ordered GaTe0.5Se0.5, nanosheet / PBE+D3(BJ) (remark: doubtful: it includes the strain energy of another functional's geometry) / mixing enthalpy ΔH_mix with respect to GaSe and GaTe in the same 2D structure 7.862 meV/atom